Simulation summary

Crystal & Symmetry & Theory & Energy of formation [eV per atom] \\
\hline
delta-Gd$_{2}$Si$_{2}$O$_{7}$ & Pnma & r2SCAN & -3.4 \\